Computed values

Q: What does r²SCAN give for LaCu2AlS4 (I222)?
A: The average high-frequency dielectric constant ε∞ is 7.90.

Q: What does r²SCAN+rVV10 and r²SCAN give for MgHgSe2 (P3m1)?
A: The average high-frequency dielectric constant ε∞ is 6.97.

Q: What does r²SCAN give for Sn4GeS5 (I4, No. 79)?
A: The average high-frequency dielectric constant ε∞ is 22.88.

Q: What does r²SCAN give for Cu2HgSiSeS3 (Cm, No. 8)?
A: The average high-frequency dielectric constant ε∞ is 8.92.

Q: What does r²SCAN give for Ta3O6N (Cm)?
A: The average high-frequency dielectric constant ε∞ is 5.20.

Task: estimate the r²SCAN+rVV10 and r²SCAN result for AgIn3P2Se2 (P-4m2, No. 115).
Answer: average high-frequency dielectric constant ε∞ 9.09

Task: estimate the r²SCAN result for ReTeS (F-43m, No. 216).
Answer: average high-frequency dielectric constant ε∞ 15.30

Task: estimate the r²SCAN result for CsY(BH4)4 (I41/a, No. 88).
Answer: average high-frequency dielectric constant ε∞ 2.37